Computed values

## NbNi15Si24 (P3m1, #156)
r²SCAN results
calculated energy gap: 0.00 eV

## Sc7MoB24O48 (P1, #1)
r²SCAN results
remark: the magnetic order is undecided
largest atom-resolved magnetic moment: 1.72 μB
magnetic polarization J: 0.04 T
min(E_non-FM) − E_FM: 0.0 meV per magnetic atom

## Sc3Se2S (Immm)
GGA-PBEsol results
mass density: 4.78 g/cm3
energy above the lowest-energy combination of other phases: 54 meV atom⁻¹
DOS at E_F: 0.52 per eV per atom

## Ho2TeS2 (Immm)
r²SCAN results
bulk modulus B_0: 53 GPa